First-principles data

r2SCAN+rVV10 gives monoclinic CsMnPaSe4 in No. 11 a cell volume per atom of 30.0 A^3/atom.